Simulation summary

- Ta3NbRu2 (P-1): PBEsol maximum zone-centre phonon frequency ω_max of the modelled cell 234.0 1/cm